First-principles data

orthorhombic Ta2TiMo9 (space group Immm, no. 71), on the lattice of Hf2TiMo9 by r2SCAN => calculated band gap 0.00 eV
CrP2 (space group P63/mmc) by B3LYP => calculated band gap 1.18 eV
HfTiSnS6 (space group R-3), R-3 order with 100% unlike pairs by optB86b-vdW => calculated band gap 0.48 eV
orthorhombic CrIrTe (space group Cmcm, no. 63) by SCAN+rVV10 => calculated band gap 0.00 eV
monoclinic Cs2CoSeSF (space group Cm, no. 8), +2% uniaxial strain along [11-20] by SCAN0 => calculated band gap 2.85 eV
trigonal CuGe4 (space group P3121, no. 152) by HSE06 => calculated band gap 0.00 eV
Co2GaGe (space group Fm-3m), +2.25% uniaxial strain along [111], other dimensions held by PBEsol+DMFT => calculated band gap 0.00 eV
monoclinic Hf2TiSe3Te3 (space group Cm, no. 8) by HSE06 => calculated band gap 0.00 eV
triclinic C11H13ClN2O (space group P-1, no. 2), +1.5% uniaxial strain along [100] by r2SCAN+D3(BJ) => calculated band gap 3.33 eV
orthorhombic MoPd4Ag (space group Pmmm, no. 47), +2.4% biaxial strain in the (010) plane by r2SCAN => calculated band gap 0.00 eV
monoclinic Ba3In2As2P2 (space group Cm, no. 8), +1.5% biaxial strain in the (001) plane by GW (G₀W₀@r2SCAN) => calculated band gap 0.74 eV
tetragonal Y2Co5Sb2 (space group P4/mmm, no. 123) by PBEsol+SOC => calculated band gap 0.00 eV
tetragonal LaPdPtGe2 (space group I-4m2, no. 119), on the lattice of CaPdPtGe2 by HSE06 => calculated band gap 0.00 eV
cubic ZrCu3S4 (space group P-43m, no. 215) by LDA => calculated band gap 0.00 eV
TiO2 (space group P63/mmc) by HSE06 => calculated band gap 4.93 eV; vs experiment: TiO2 (phase not stated): band gap 3.1 eV (approximate)
trigonal In7GaTe3Se5 (space group P3m1, no. 156), -1.5% biaxial strain in the (0001) plane by PBEsol+D3 => calculated band gap 0.20 eV